When the recoil ejection of HfS from the surface of reconstructed m-HfO2(001) (initially bare) with 0.9 O→S substitutions per nm² (21.61 eV recoil along the outward surface normal applied to HfS as a unit, bridging ligands included, 5 Hf-O and 2 S-Hf surface bonds, Hf 0.88 Å beneath the topmost atom, 1.06 nm² supercell, T = 0 K, single MD trajectory, fragment taken as the kicked atoms with any ligands carried along, less any that detached) is calculated with r2SCAN molecular dynamics, the F_max, restoring force on the departing fragment is 8.15 eV/Å and the rise of the departing fragment at the greatest force is 2.89 angstrom.